DFT results

We ran r²SCAN+rVV10 on the reaction Hf(C2H5)2* + F* + Zn(C2H5)2(g) → Hf(C2H5)3* + ZnF(C2H5)(g) at a top Hf atom (originally bonded to 6 F; already out on the surface, 6.3 Å from its lattice site) on fluorinated m-HfO₂(1̄11) with 18.3 F/nm² (restructured surface, 1.31 nm² supercell) (remark: not checked against measurements; the surface has many rebuilt forms, and lower ones may exist; the surface is metastable, as it has a lower form) and found that its reaction energy of ligand uptake is 1.29 eV.